| formula | symmetry | system | method | remark | result |
|---|---|---|---|---|---|
| wurtzite GaN | P63mc | Li on Ga's site next to O on N's site, charge 0, spin 1/2, about Cs symmetry, nucleus: Li with 2 N at 1.94 Å and 1 O at 2.01 Å, part of the defect, 2.43 Å from the atom with the most spin | r2SCAN on HSE06 geometries | - | isotropic hyperfine constant a(⁷Li) -7.48 MHz; ⁷Li dipolar hyperfine coupling T (A∥ = a_iso + 2T) 2.16 MHz; ⁷Li quadrupolar coupling constant C_Q -0.34 MHz; spin-up minus spin-down electron count in the atom's Voronoi cell 0.018 electrons |
| Ga dangling bond with three As back-bonds plus an added F atom near the interface between HfO2 and GaAs(110) | - | GaAs side of interface 2, the lower (110) face of GaAs against HfO2, 0.9 Å in | DFT-HSE06 | one site in one model; the site was built around H, so may be tight; a lower structure may be missing; the passivant also bonds to other atoms; not checked against measurements | F passivation (binding) energy vs. interstitial F at 6.7 Å depth in GaAs, E_F − E_VBM = 0 in GaAs, positive if bound 1.77 eV; binding energy of F (positive for bound) referenced to the F interstitial 6.7 Å deep in GaAs, E_F at midgap of GaAs 2.13 eV; ΔE_b (positive if bound) with respect to F_i 6.7 Å deep in the GaAs, E_F = E_CBM(GaAs) 1.88 eV |
| bare anatase TiO2(101) surface | - | reaction Ti* + ZrCl4(g) → [1 Zr in Ti's place]* + TiCl4(g) at a top Ti atom (originally bonded to 5 O), lateral cell area of 1.55 nm² | rev-vdW-DF2//r2SCAN+rVV10 | not checked against measurements | reaction energy of the conversion 0.16 eV |
| product complex of the gas-phase ligand exchange Cu(P(CH3)3)(acac) + Al(CH3)3 → Cu(P(CH3)3)(CH3) + Al(acac)(CH3)2 | - | singlet; acac: acetylacetonate | ωB97X-D3(BJ) | - | Cu–O distance (bond broken in the reaction) 2.96 angstrom; Mayer bond order (MBO) of the Cu–O bond cleaved during the reaction 0.00; Al–C distance (bond broken in the reaction) 4.30 angstrom; Mayer bond order (MBO) of the Al–C bond cleaved during the reaction 0.00; Cu-C internuclear distance for the bond formed in going from reactants to products 1.94 angstrom; Mayer bond index of the Cu-C bond that the reaction creates 1.01 |
| amorphous La2Si2O7 | - | reaction Si-O + HCl → Si-Cl + H-O of one molecule with one Si-O bond, at one 1.66 Å bond picked as typical, with the attacked Si bonded to 4 O, and the leaving O to 2 Si at an angle of 118° to the bond | r2SCAN on r2SCAN+rVV10 geometries | the same calculation in r2SCAN+rVV10 missed its lab check on reaction energies; a learned potential made the glass; other bonds change too; the search is unsure in glasses with a metal; the molecule splits at another bond first | overall reaction energy from the free gas molecule and guest-free glass to the product (negative if downhill) 1.63 eV |
| (111) face of bare aluminum | - | ordered monolayer of the thiol C11H24OS (R-SH → RS* + ½ H2, R = 11-hydroxyundecyl), 3.63 molecules per square nanometre, with 1 in the computational cell | r2SCAN+rVV10 on rev-vdW-DF2 geometries | not checked against measurements; a thicker slab binds a little more weakly | average reaction energy per adsorbate (uncoated surface and gas as reference, negative = favourable) -2.14 eV |
| TiO2:Dy,Ta (α-PbO2 type, 1 Dy_Ti + 1 Ta_Ti per 16 f.u.) | - | relaxed to zero stress, lowest-energy configuration sampled | DFT-PBEsol | the same calculation in r2SCAN+rVV10 missed its lab check; the rutile cell can't hold a distortion that may lower it; these methods wrongly put other TiO2 phases below rutile; the α-PbO2-type cell's phonons weren't tested | E_rel (rutile reference) -45.6 meV per formula unit |
| aluminum nitride | - | complex of a N vacancy defect and a Si-for-Al substitution, charge +1, spin 1/2, about Cs symmetry, nucleus: Al with 4 N at 1.87 to 1.92 Å, 3.09 Å from the atom with the most spin, mean of 2 alike | r2SCAN on HSE06 geometries | the isotropic part lacks core polarization | isotropic component of the aluminum-27 hyperfine interaction 13.3 MHz; ²⁷Al anisotropic hyperfine constant b (A∥ = a + 2b) 1.14 MHz |
| reaction Ru(C2H5)Cp(CO)2* → Ru(C2H4)Cp(CO)2* + H* on Ru(10-15) precovered with 8.9 O per nm² | - | simulation cell of 1.69 nm² in the surface plane | rev-vdW-DF2 | this method missed its lab check on clean surfaces' barriers; the layer has a lower arrangement that the search missed; the layer rearranges into a higher form than its reference, and a lower one may exist; the search may have missed a lower arrangement of the layer; further bonds break past the saddle | E_TS relative to the gas-phase reactant -0.54 eV |
| dititanium nitride | #136 | interstitial P diffusion, stable configuration: substitutional P on the N sublattice plus the ejected N atom | DFT-r2SCAN | not checked against measurements; the lowest interstitial has a host atom off its site, which may take a high barrier to reach; in the undisturbed crystal it would dissolve less, bind to vacancies more strongly and perhaps move faster; a lower path may have been missed; reaching this path from the most stable site may cost more | classical energy barrier to three-dimensional migration (no ZPE) 2.84 eV; zero-point-corrected energy barrier to three-dimensional migration 2.82 eV |
| CaMgSi2O6 glass | - | one H2 molecule, at one cell's bottleneck, in a ring of 2 Mg, 3 Si and 5 O atoms, centred 2.01 Å from the nearest atom of the undisturbed glass, closest contact H to O 2.16 Å | r2SCAN+rVV10 | a learned potential made the glass; one of the path's saddles is unconfirmed, so the barrier may be too low | jump length across the barrier 4.1 angstrom; maximum net displacement of a glass atom in the jump over the barrier 0.7 angstrom; hopping barrier for that one jump from its shallower minimum, using coarser settings 0.40 eV; energy barrier for that single jump from its lower-energy side at coarser settings 0.50 eV |
| the gas-phase ion-pair formation e⁻ + CoCp(C2Me2)(CO) → CoCp(CO)⁻ + MeC≡CMe⁺ + e⁻ | - | C2Me2: 2-butyne | r2SCAN-D4//ωB97X-D3(BJ) | not checked against measurements; the double hybrid and the other functionals disagree | minimum energy thermochemically required for the reaction at 0 K 9.23 eV |